{"formula": "Ba₃Ti₂SnO₉", "sg": "Cmmm", "xc": "PBE", "unit-cell parameter a [Å]": 5.770, "b-axis lattice constant [Å]": 17.31, "cell length c [Å]": 4.096, "density [g cm⁻³]": 6.255, "mean nearest-neighbour (NN) spacing [Å]": 2.175, "min. O–1NN distance [Å]": 1.984}
{"formula": "SnSi2O6", "sg": "C2", "case": "at 16 GPa", "xc": "LDA", "unit-cell parameter a [Å]": 7.389, "b-axis lattice constant [Å]": 4.566, "cell length c [Å]": 5.340, "density [g cm⁻³]": 5.080, "mean nearest-neighbour (NN) spacing [Å]": 1.643, "min. O–1NN distance [Å]": 1.590}
{"formula": "HfMoN₂", "sg": "P3̄m1", "xc": "LDA", "unit-cell parameter a [Å]": 2.902, "cell length c [Å]": 5.725, "density [g cm⁻³]": 12.03, "mean nearest-neighbour (NN) spacing [Å]": 2.187}
{"formula": "GeSb₂SeTe₃", "sg": "Imm2", "case": "at 3 GPa", "xc": "r2SCAN", "unit-cell parameter a [Å]": 5.852, "b-axis lattice constant [Å]": 5.955, "cell length c [Å]": 11.75, "density [g cm⁻³]": 6.310, "mean nearest-neighbour (NN) spacing [Å]": 2.757}